TiN(001)/amorphous HfO2/TiN(001) structure with its oxygen content raised by 5.2 atoms per nm², interface 1
functional: LAK
remark: one small model of the interface; the same calculation in HSE06 failed its lab check on electron barriers
E_F − E_VBM of the oxide: 2.15 eV